Calculated properties

According to r2SCAN, an N dangling bond (backed by two Si and one Ga) with O in place of the N near the interface of Si3N4 on the polar faces of Al0.25Ga0.75N (1.4 Å into the amorphous Si3N4 from interface 1, the metal face, (0001), of Al0.25Ga0.75N against Si3N4) (remark: one site in one model; shallow levels aren't counted; the defect moves or rebonds away from this site; the carrier is trapped on other atoms nearby) has a most stable defect charge state with the Fermi energy at the valence-band maximum of Al0.25Ga0.75N of 1 e and a thermodynamically stable charge state at E_F = E_CBM in Al0.25Ga0.75N of 0.00 e. At the TASK level, interstitial oxygen near the interfaces of SiO2 with the two polar faces of Al0.25Ga0.75N (5.7 Å into the amorphous SiO2 from interface 2, the N face, (000-1), of Al0.25Ga0.75N against SiO2, bonded to 1 O + 1 Si at charge +1, bonded to 1 Ga + 1 Si at charge -2) (remark: one site in one model; shallow levels aren't counted; includes a wider rearrangement of the stack; the defect moves or rebonds away from this site; its depth differs with its charge) shows a most stable defect charge state with the Fermi energy at the valence-band maximum of Al0.25Ga0.75N of 0.00 e and a thermodynamically stable charge state at E_F = E_CBM in Al0.25Ga0.75N of -2 e.